First-principles data

With rev-vdW-DF2, we obtain for AlH(CH$_{3}$)* on Al$_{3}$Ta(110) (Al-terminated) with 5.7 I per nm² pre-adsorbed (1.4 nm² cell) (remark: the layer rearranges into a higher form than its reference, and a lower one may exist; an adsorbed state may be short-lived) a shortest bond from adsorbate Al to surface Al of 2.74 Å, a shortest bond from adsorbate Al to surface Ta of 2.90 Å, a shortest bond from adsorbate H to surface Ta of 1.85 Å, a shortest bond from adsorbate H to surface Al of 1.99 Å, a Al-C bond length within the adsorbate of 1.99 Å and a longest C-H bond length within the adsorbate of 1.11 Å.